With r2SCAN, we obtain for a nearest-neighbor Ga_Si–N_O pair in α-quartz SiO2 (space group P3221) a (+/0) donor level above the valence band of 0.83 eV, an acceptor ionization energy (0/-) of 2.08 eV and a (-/2-) double acceptor level above the valence band of 4.55 eV. Calculations on the (001) surface of Gd2V2O7 (space group C2) (ending in O over V and, on the other side, ending in V over O) with r²SCAN+U yield a mean surface excess energy per unit area of 0.85 J/m^2 and an average of the principal surface stresses (mean of both faces, tension positive) of -0.7 N/m. Calculations on In3VO6 (space group R-3) with r²SCAN+U yield a d_NN(V–O) of 2.02 Å and a d_NN(In–O) of 2.13 Å. With HSE06, we obtain for Sr2ZnO3(101) surface (space group Pnma) (Sr termination above 2 O and Sr, from the bulk band edges) an IP of 3.36 eV. Calculations on Li_Sr in Sr2Pt(OH)8 (space group P21/c) with HSE06 (remark: further charges may be stable) yield an acceptor ionization energy (0/-) of 0.92 eV and a (0/-) acceptor level below the conduction band of 3.65 eV. Calculations on antiperovskite Sr3BiN(210) surface (Sr2N termination above SrBi and, on the other side, SrBi termination above Sr2N) with r²SCAN+rVV10 yield a mean surface excess energy per unit area of 1.03 J/m^2 and an average of the principal surface stresses (mean of both faces, tension positive) of 0.5 N/m. Calculations on LaMg2NbN4(110) surface (space group Pmn21) (La termination above N, from the bulk band edges) with HSE06 yield an electron affinity of 0.20 eV. Calculations on the (100) surface of rock-salt PbSe (space group Fm-3m) (ending in PbSe over PbSe) with r²SCAN+rVV10 yield an outward relaxation of surface Pb atoms relative to the slab center of -0.09 Å and an outward relaxation of surface Se atoms relative to the slab center of -0.05 Å. With DD-RSH-CAM, we obtain for Va_O in Ca3SiO (space group Imma) (remark: further charges may be stable) a (+/0) donor level above the valence band of 0.05 eV and a donor ionization energy (+/0) of 0.45 eV. With r2SCAN, we obtain for CdGa4As4S(11-20) surface (space group R3m) (CdGa4As4S termination above CdGa4As4S) a surface formation energy of 0.65 J/m^2. Calculations on GeBr2F10(001) surface (space group P21/c) (half a layer of F termination above half a layer of F, Br, F, F, half a layer of F, F, Ge, F, half a layer of F and F, from the bulk band edges) with HSE06 yield an electron affinity of 4.69 eV. Calculations on Si on B's site in Cu2AlBSe4 (space group I-4) with DD-RSH-CAM yield a (+/-) transition level above the valence band of 2.19 eV and a (+/-) transition level below the conduction band of 0.90 eV. With HSE06, we obtain for Cu3VSeS3(10-11) surface (space group R3m) (half a layer of Cu termination above Se, from the bulk band edges) an IP of 4.92 eV. Calculations on diffusion of interstitial Mn in β-Si3N4 (space group P63/m) (+2 charge state, unpaired electrons: 5) with HSE06 yield a migration energy along [0 0 1] of 0.00 eV. Calculations on Cr_Sc in Sc4In2O9 (space group P-3c1) (4d site at (1/3, 2/3, 0.31), at the chemical potential limit minimizing the defect formation energy) with r²SCAN with HSE06 band edges yield a formation energy for E_F in the middle of the band gap of 0.23 eV. Calculations on Al on Sn's site in Cd2SnSiAs4 (space group I-4) (in the growth that favours it most) with r²SCAN+rVV10 with HSE06 band edges yield a formation energy at the VBM for charge state +1 of 1.36 eV, a formation energy at the VBM for charge state 0 of 0.67 eV and a formation energy at the VBM for charge state -1 of 0.68 eV. With HSE06, we obtain for diffusion of interstitial N in rutile GeO2 (space group P42/mnm) (+1 charge state) an energy barrier for three-dimensional migration of 0.95 eV. Calculations on Te_Zn in ZnTe (space group F-43m) with DD-RSH-CAM yield a (2+/+) double donor level above the valence band of 0.27 eV, a (2+/+) double donor level below the conduction band of 2.54 eV, a (+/0) donor level above the valence band of 0.78 eV, a donor ionization energy (+/0) of 2.02 eV, an acceptor ionization energy (0/-) of 1.48 eV and a (0/-) acceptor level below the conduction band of 1.33 eV. With r2SCAN, we obtain for SrCoGa4(100) surface (space group Pmma) (half a layer of Ga termination above Ga and SrCoGa) an electron work function of 4.08 eV. Calculations on Ni9O10(2-21) surface (space group P-1) (O termination above Ni9O8) with r²SCAN+U yield an outward relaxation of surface O atoms relative to the slab center of 0.03 Å. With r²SCAN with HSE06 band edges, we obtain for Va_Si in Rb2Li2SiO4 (space group P-1) (remark: further charges may be stable) a (-/2-) double acceptor level above the valence band of 3.05 eV, a (-/2-) double acceptor level below the conduction band of 2.68 eV, a (2-/3-) triple acceptor level above the valence band of 4.53 eV, a (2-/3-) triple acceptor level below the conduction band of 1.20 eV, a (3-/4-) transition level above the valence band of 4.77 eV and a (3-/4-) transition level below the conduction band of 0.96 eV. Calculations on In2SnO5 (space group Cmcm) with r2SCAN yield an energy above the hull (EAH) of 58 meV/atom, an atomisation energy per atom of 4.58 eV/atom, a crystal density of 6.29 g cm⁻³ and a formation energy E_f calculated with spin–orbit coupling (SOC) of -1.795 eV/atom. Calculations on the (10-1) surface of Mg2NiO3 (space group C2/m) (ending in Mg2NiO3 over Mg2NiO3, from the bulk band edges) with r²SCAN+U yield an IP of 5.13 eV. With HSE06, we obtain for a nearest-neighbor C_As–Va_As pair in cubic BAs (remark: C_As–v_As(-1) can rearrange into a lower defect; C_As–v_As(-2) can rearrange into a lower defect; at or just beyond a band edge in HSE06) a (-/2-) double acceptor level above the valence band of 1.88 eV and a (-/2-) double acceptor level below the conduction band of -0.05 eV.